We ran r2SCAN on Rb2HgTe [Fm-3m] and found that its magnetic moment is 0.00 Bohr magnetons per atom.
When Ca2Co3Fe2O10 [P1] is calculated with PBE+U (remark: the magnetic order is undecided), the magnetic moment is 0.00 Bohr magnetons per atom.